DFT results

The (100) surface plane of tetragonal lithium cobalt phosphate [#82] (slab thickness = 11.9 Å) was studied in WC, where its electron affinity χ equals 5.13 eV.
Within HSE06 hybrid DFT, the (100) surface plane of tetragonal TiLaKO4 [#129] (slab thickness = 9.5 Å) is found to have an electron affinity χ of 1.12 eV.
The (110) surface plane of orthorhombic Si3C2Ge [#20] (slab thickness = 9.1 Å) was studied in HSE06@PBE, where its electron affinity χ equals 3.92 eV.
The (11-20) surface of SnSi3 [R3m] (8.1 Å film, hydrogen-capped) was studied in HSEsol, where its electron affinity χ equals 3.37 eV.
A nanosheet of monoclinic Sn2MgGeO4 [#6] (2 monolayers) was studied in PBEsol0 (remark: doubtful), where its electron affinity χ equals 2.11 eV.
Within LAK, the (110) surface plane of rock-salt magnesium selenide [#225] (slab thickness = 7.8 Å) is found to have an electron affinity χ of 3.51 eV.
Within HSE06@PBE, the (100) surface plane of rutile stannic oxide [#136] (slab thickness = 9.5 Å) is found to have an electron affinity χ of 6.32 eV. Experimentally, SnO2 (P42/mnm) has an electron affinity of 4.8 eV.
The (100) surface of Si3Ge2Sn [Imm2] (8.0 Å film, hydrogen-capped) was studied in DFT (PBE), where its electron affinity χ equals 3.55 eV.
Within DFT (PBEsol), the (11-20) surface plane of trigonal GaInAsP [#156] (slab thickness = 8.3 Å) is found to have an electron affinity χ of 3.83 eV.
Within DFT (PBE), a nanosheet of ScSnSbTe4 is found to have an electron affinity χ of 4.17 eV.
The (010) surface plane of orthorhombic lanthanum tantalate [#36] (slab thickness = 7.5 Å) was studied in DFT (PBE), where its electron affinity χ equals 3.02 eV.
The (11-20) surface plane of rhombohedral Al4P3Sb [#160] (slab thickness = 9.9 Å) was studied in DFT (PBEsol), where its electron affinity χ equals 4.71 eV.